First-principles data

Zn at the Pt position (ZnPt) in Pd4Pt2La2B (space group I4/mmm) (substituted fraction x = 1/8) was studied in rev-vdW-DF2, where its density of states within about 0.4 eV of the Fermi level equals 0.358 states/eV per atom.